Simulation summary

crystal  case  functional  remark  initial-state O 1s core-level shift (CLS) from the mean O binding energy in the defect-free film [eV]  O 1s BE shift (initial state only, same atom, defective minus pristine) [eV]
amorphous In-Ga-Zn oxide (In:Ga:Zn = 3:2:1)  O atom (bonded to 3 In and 1 Ga; 3.69 Å from the defect) at interstitial H (charge -1; as H on metal; nearest metals Zn at 1.8 Å, In at 1.9 Å, Ga at 2.6 Å, Ga at 3.0 Å and In at 3.0 Å)  r2SCAN  not checked against measurements; a learned potential made the glass; usually not the lowest form at this charge; without the cell's charged background, about 0.2 eV higher per unit of positive charge; with the core hole its sign may differ  -0.06  0.06